DFT results

SrCu4As2 (space group R-3m), r2SCAN structure; HSE; ρ₀λ product along a (constant mean free path approximation) 43.5 ×10⁻¹⁶ Ω m²; ρ₀λ product along c (constant mean free path approximation) 52.7 ×10⁻¹⁶ Ω m²; resistivity × mean free path (constant MFP, based on direction-averaged conductivity) 46.2 ×10⁻¹⁶ Ω m²